At the TASK on r²SCAN geometries level, H-substituted cubic SrTiO3 (Pm-3m) ([H] = 6.2×10²⁰ cm⁻³, 1.23% of O sites) (periodically repeated neutral dopants, lattice constants fixed at the undoped r2SCAN values, no SOC) (remark: not checked against measurements) shows a shift on doping of the lowest level into which the valence band edge splits of -0.252 eV, a spectral weight of the lowest level into which the valence band edge splits of 12 %, a shift on doping of the second-lowest level into which the valence band edge splits of -0.018 eV and a spectral weight of the second-lowest level into which the valence band edge splits of 84 %. According to PBEsol on HSE06 geometries, a substitutional Mg impurity (Mg_Ge) in diamond-cubic Ge (space group Fd-3m) (at the measured lattice, charge -1, spin 1/2, about Cs symmetry, nucleus: Ge with 4 Ge at 2.42 to 2.45 Å, 2.42 Å from the atom with the most spin) (remark: not fully relaxed; probably depends on the cell's size; sensitive to the k-mesh; the isotropic part lacks core polarization) has an isotropic ⁷³Ge hyperfine coupling a of 0.63 MHz and an axial ⁷³Ge hyperfine coupling b (A∥ = a + 2b) of -0.69 MHz.